First-principles data

CaFe₂S₄ in I4/m, no. 87 / HSE03 / bulk modulus B 17 GPa
TaAu₃Zn₂ in P4/mmm, no. 123 / HSE06 hybrid DFT / V/N 16 Å³ per atom
La₂Zn₂Al₄SiGe in Amm2, no. 38 / DFT (PBEsol) / ΔH_f -0.5 eV per atom
Mg₄Sc₄ZnAg in Cmmm, no. 65 / DFT (PBEsol) (remark: doubtful: it relaxed to a cell whose proportions differ from the given one's by over 8%) / frequency of the lowest Γ-point optical mode (negative values denote imaginary frequencies) 51.86 cm^-1